Computed values

[r²SCAN] Ni4Si (nickel silicide) [Cmmm] (remark: the magnetic order is undecided): maximum magnetic moment on an individual atom = 0.36 μ_B, net magnetization = 0.21 T, modulus of the electron spin polarization P(E_F) = 47 %, energy of the lowest non-ferromagnetic order relative to the ferromagnetic state = 3 meV per magnetic atom
[r²SCAN with the coupling to phonons] SrRhBe intermetallic [P4/nmm]: Sommerfeld constant from r2SCAN with any spin-orbit coupling correction included = 3.53 mJ/(mol K²)
[r²SCAN] TiVO3 (titanium vanadium oxide) [R-3]: maximum magnetic moment on an individual atom = 1.86 μ_B, net magnetization = 0.00 T, energy of the lowest non-ferromagnetic order relative to the ferromagnetic state = -286 meV per magnetic atom
[r²SCAN+rVV10] wurtsalt ZnZrN2 [P3m1]: crystal density = 6.27 g/cm3, formation energy ΔE_cp relative to the most competing phases = -53 meV per atom, cohesion energy = 5.48 eV atom⁻¹
[r²SCAN with independent particles and HSE06's gap, where absorption reaches 1 per μm] KTaOBr4 [C2]: absorption onset (α = 1 μm⁻¹) = 3.45 eV
[HSE06 with spin-orbit coupling, on the junction's k-mesh] dolomite-type SrSn(BO3)2: theoretical band gap of the junction material with spin-orbit coupling = 5.77 eV
[r²SCAN] La3GaSe6 (lanthanum gallium selenide) [Cmc2_1]: magnetization M = 0.00 μB per atom
[HSE] Na2ZnSi3O8 [P2_1] (remark: without LO-TO splitting): ω_max(Γ) = 1101 cm^-1
[r²SCAN] LaZr9O20 [P1]: formation enthalpy = -3.61 eV atom⁻¹
[r²SCAN+rVV10] Cu2ZnSiTe2S2 [C2]: max. AOFM for longitudinal acoustic waves = 17.22 10⁻¹⁵ s³/kg, Brillouin figure (n⁷p²/ρv)_max = 345.1 10⁻⁹ m² s/kg, pressure coefficient of the mean refractive index = -2.55 10⁻³ per GPa, maximum stress-optic coefficient = 45.6 per TPa
[r²SCAN] PrGeSi [Imma]: elastic shear modulus = 20 GPa, Young's modulus = 56 GPa
[r²SCAN] Li5Mg2Ag5 intermetallic [C2/m], (11-1)-oriented surface: surface energy = 0.78 J/m²
[r²SCAN+rVV10] Sc3TeI7 [P3m1]: crystal density = 4.80 g/cm3, formation energy ΔE_cp relative to the most competing phases = 13 meV per atom, cohesion energy = 3.73 eV atom⁻¹
[Boltzmann equation in the hybrid HSE06] PbGa4O8 (lead gallium oxide) [C2/m]: off-diagonal share of the phonon thermal conductivity at 300 K calculated with HSE06 = 4.14 %, ratio of largest to smallest principal lattice thermal conductivity at 300 K from the phonon Boltzmann equation at the HSE06 level = 2.19, lowest directional lattice thermal conductivity at 300 K from the Boltzmann transport equation with HSE06 = 5.76 W/m-K, mean phonon Γ/ω (HSE06, 300 K) = 1.8 %, mean phonon thermal conductivity at 300 K from Boltzmann transport with the HSE06 hybrid functional = 8.84 W/m-K
[anisotropic Eliashberg theory in PBEsol] Ga4Se3S2 [C2/m]: anisotropic Eliashberg T_c = 1.0 K
[linear response in r²SCAN] Sc3Ni4Si4 (scandium nickel silicide) [Immm]: EPC constant λ (r2SCAN, SOC-corrected where applicable) = 0.26
[r²SCAN with independent particles and HSE06's gap, at long wavelengths] ScSbTe [Pnma], gap: HSE06, wavelength: 589, thickness: 500: zero-frequency IPA refractive index n(0) = 5.031, independent-particle birefringence Δn in the long-wavelength limit = 1.326
[r²SCAN] Dy3AlS6 [Cmc21]: bulk modulus = 72 GPa
[r²SCAN+rVV10] 1T-GeI2: bulk modulus = 18 GPa
[r²SCAN] Ca2Zn2Si3 (calcium zinc silicide) [Cmcm]: mean atomic volume = 19.1 Å³ per atom
[r²SCAN] La2OSeF2 [R-3m]: mean atomic volume = 18.5 Å³ per atom
[anisotropic Eliashberg theory in r²SCAN] MgTi3N4 [R-3m], spin-orbit: if heavy: r2SCAN superconducting critical temperature from the anisotropic Eliashberg equations with any spin–orbit coupling (SOC) correction applied = 8.3 K
[r²SCAN] CaZr3O (calcium zirconium oxide) [Cmcm]: theoretical electronic band gap = 0.00 eV
[GGA-PBEsol] YGe2 (yttrium germanide) [Cmmm]: formation enthalpy = -0.66 eV atom⁻¹
[HSE] Sc2TeSe2 [Immm]: theoretical electronic band gap = 1.43 eV
[HSE] CaSiO3 [Imma]: theoretical electronic band gap = 5.99 eV
[linear response in r²SCAN] AlB2-type ScB2 [P6/mmm]: electron-phonon mass enhancement parameter λ = 0.32
[Boltzmann equation in r²SCAN] Ce2OS2 [P2_1/c] (remark: without scattering by spins): r2SCAN Boltzmann-transport lattice thermal conductivity anisotropy (highest/lowest direction) at 300 K = 1.34, lowest principal lattice thermal conductivity at 300 K from the phonon Boltzmann equation with r2SCAN force constants = 2.56 W/m-K, mean phonon thermal conductivity at 300 K calculated with the r2SCAN functional = 3.1 W/m-K
[full matrix elements in PBEsol, on HSE06's bands] chalcopyrite NaPN2: electron mobility calculated with full electron–phonon matrix elements = 46 cm²/Vs, full-matrix-element hole mobility = 6 cm²/Vs
[r²SCAN] Mg3Ga3Al intermetallic [Imm2], (112)-oriented surface: surface energy = 0.66 J/m²
[r²SCAN] AgAlSeS [Cc]: bulk modulus = 63 GPa
[r²SCAN+rVV10] L10 MnGa, (201)-oriented surface: surface energy = 1.64 J/m²